InGaZnO4 (amorphous, low density, 5.53 g/cm³), O atom (bonded to 2 Ga and 1 Zn at 1.82 to 1.91 Å), non-defective cell, melt-quench realization 2
functional: r2SCAN with semicore states
remark: such values missed their lab check; a learned potential made the glass
¹⁷O NMR quadrupolar coupling parameter C_Q: 4.94 MHz

bare RuAl(110), C atom (bonded to O and Co) of intact adsorbed Co(CO)3(NO), coverage 1.00 per nm²
functional: r2SCAN+rVV10
remark: at best metastable, as a reacted form is lower
bond length d(C-O): 1.14 Å
bond length d(C-Co): 1.77 Å
height along the surface normal, measured from the adsorbate-free slab's topmost heavy atom: 3.5 Å

methyl-terminated amorphous SiO2 with residual OH (2.8 Si-CH3 and 1.4 OH per nm²), a model of SiOCH, reaction O-[C3H9Si]* + Ta(NMe2)5 → O-Ta(NMe2)4* + [C3H9Si]NMe2 (Ta(NMe2)5 = pentakis(dimethylamido)tantalum) at a full inhibitor layer of (dimethylamino)trimethylsilane (bound by SiMe3(NMe2) + H* → SiC3H9* + C2H7N; 0.7 per nm²), in-plane cell area 1.45 nm², pressure of the gas 10 Pa
functional: transition-state theory on r2SCAN+rVV10
remark: not checked against measurements; a higher saddle may lie on the way; from a constrained structure, not a true saddle; one patch of a glass that a learned potential made; the slab may have a lower form; with estimated vibrations
log₁₀ of the Arrhenius prefactor for the surface reaction starting from the adsorbed state, in s⁻¹, at 250 °C: 13.8
log10 k_fwd (k_fwd in s⁻¹, adsorbed reactant) at 250 °C: -11.4

ruthenium metal (Ru) (P63/mmc), Rh_Ru at the unstable stacking fault along the 1/3[1-100] slip path on (0001)
functional: PBEsol on r2SCAN geometries
remark: not checked against measurements; the reference site may not be converged
ΔE_seg (site adjacent to the fault plane, nearest position, negative = segregation favored): -0.170 eV

amorphous Al2O3 with 7.2 F per nm², Si atom (bonded to N and 3 C) of intact adsorbed SiMe3(NMe2), coverage 0.90 per nm²
functional: r2SCAN+rVV10
remark: one small patch, and a learned potential made the glass; the surface is metastable, as it has a lower form; a bond of the surface opens
bond length d(Si-N): 1.85 Å
minimum Si–C bond length: 1.85 Å
largest bonded Si–C distance: 1.87 Å
height along the surface normal, measured from the adsorbate-free slab's topmost heavy atom: 1.2 Å

tungsten disilicide (WSi2), [1-10] step on the (110) surface, C11b structure, unreconstructed, one layer high, from the vicinal (2 2 -1) surface with terraces 15.6 Å wide, lowest-energy edge termination in PBEsol at midway chemical potentials, whose least coordinated atom is Si with 5 neighbours, with 1 more Si atom per period than the crystal and its terraces would have, mean over the Si atoms with 8 neighbours within 3.13 Å
functional: PBEsol
atomic shift from the bulk-truncated position perpendicular to the vicinal plane (positive toward the vacuum): 0.04 Å
average relative bond-length change Δd/d_bulk: 0.4 %

amorphous phase of In-Ga-Zn-O with 1:1:2 cation stoichiometry, O atom (of a hydroxyl; neighbours Zn at 2.14 Å (which has 5 O), In at 2.18 Å (6 O), In at 2.37 Å (6 O); H at 0.967 Å; 0.97 Å from the defect) at interstitial H (charge +1; as a hydroxyl; nearest metals Zn at 2.5 Å, Zn at 2.6 Å, In at 2.7 Å, In at 2.8 Å and Ga at 2.9 Å)
functional: r2SCAN
remark: not checked against measurements; a learned potential made the glass; includes a lasting rearrangement of the glass; without the cell's charged background, about 0.2 eV higher per unit of positive charge; with the core hole its sign may differ
initial-state chemical shift of the O 1s binding energy from its mean in the defect-free film: 0.96 eV
initial-state ΔBE(O 1s) vs. the same atom without the defect: 1.12 eV

tetragonal (P42/nmc) ZrO2 with Al on 6.25% of the cation sites and compensating vacancies on 1.56% of the O sites, clamped to the polar phase's (001) plane at -3% biaxial strain, in its own lowest orientation, one quasi-random Zr30Al2O63 cell
functional: r2SCAN
remark: not checked against measurements; the tetragonal cell is distorted, and is tetragonal only on average
average high-frequency dielectric constant ε_∞: 4.91

clean Cu(111), reaction HfCp(NMe2)3 → C11H22HfN3* + H* (by C-H scission; HfCp(NMe2)3 = (cyclopentadienyl)tris(dimethylamido)hafnium) at a full inhibitor layer of hexafluoroacetylacetone (enol) (bound by Hhfac → C5HO2F6* + ½ H2; 2.7 per nm²), in-plane cell area 1.48 nm², pressure of the gas 10 Pa
functional: transition-state theory on optB88-vdW//r2SCAN+rVV10
remark: not checked against measurements; a product has no bond to the surface, and might desorb; an unconfirmed saddle; the inhibitors move aside, over an unknown barrier; with estimated vibrations
lg(k_rev/s⁻¹), T = 250 °C: 1.3

NaCl-type AlN with Dy substituting 33.3% of the cations, zero external stress, random alloy modelled by one Al32Dy16N48 SQS
functional: r2SCAN
remark: not checked against measurements
a-axis length: 4.467 Å

gas-phase silylation Pt(CH3)2(cod) + SiH4 → Pt(SiH3)(CH3)(cod) + CH4, cod: 1,5-cyclooctadiene
functional: PW6B95-D3(BJ)//ωB97X-D3(BJ)
remark: not checked against measurements
molar reaction enthalpy Δ_rH at T = 298 K: -100.0 kJ mol⁻¹

o-hafnia (Pca21), N at an interstitial site (N_i)
functional: DD-RSH-CAM
minimum N–O interatomic distance in charge state +3: 1.38 Å
minimum N–O interatomic distance in charge state +2: 1.29 Å
minimum N–O interatomic distance in charge state +1: 1.39 Å
minimum N–O interatomic distance in charge state 0: 1.33 Å
minimum N–O interatomic distance in charge state -1: 1.46 Å
minimum N–Hf interatomic distance in charge state -3: 2.07 Å

pentatitanium trisilicide (Ti5Si3) (P63/mcm), W substituting for Si (W_Si)
functional: optB86b-vdW on r2SCAN geometries
remark: not checked against measurements
E_sol(W), μ_W = E_bulk(W), μ_Si = E_bulk(Si): 3.25 eV

gas-phase reaction [PbMe2]2 → 2 PbMe2
functional: PBE0-D3(BJ)
remark: not checked against measurements
dissociation enthalpy ΔH at 298 K: 61.3 kJ mol⁻¹
reaction entropy at 298 K and 1 bar: 162 J/(mol K)

reaction Ir(C2H4)2Cp(g) + 5/2 HCHO(g) → Ir(s) + 9/2 C2H4(g) + 5/2 CO(g)
functional: ωB97M-V with measured sublimation enthalpies
remark: this method missed its lab check
enthalpy change of the reaction at 298 K: 0.06 eV

bare Mo(110), Cl atom (in AlCl; bonded to Al) of reacted AlCl3 (split into AlCl (on Mo) and 2 × Cl (on Mo)), coverage 0.89 per nm²
functional: r2SCAN ΔSCF on r2SCAN+rVV10 geometries
remark: not checked against measurements; other products may be lower; a charge-transfer final state, so the main line may lie higher
Cl 2p3/2 core-electron binding energy shift (ΔCEBE) relative to Cl bound to Al in an isolated AlCl3 molecule once the adsorbate-free substrate's work function is added: -3.09 eV
screening term in ΔE_B(Cl 2p3/2) relative to Al-bound Cl in AlCl3(g), with the adsorbate-free work function φ added to the Fermi-referenced E_B: -2.27 eV